An O atom (bonded to C and Si; O-C 1.42 Å, O-Si 1.64 Å) of intact adsorbed Si(OEt)4 on clean amorphous InGaZnO4 surface (surface coverage 0.86 nm⁻²) was studied in HSE06 ΔSCF on r²SCAN+rVV10 geometries (remark: not checked against measurements; one small patch, and a learned potential made the glass; at best metastable, as a reacted form is lower), where its O 1s core-level shift (CLS) referenced to O bonded to C and Si in gas-phase tetraethoxysilane equals 0.08 eV.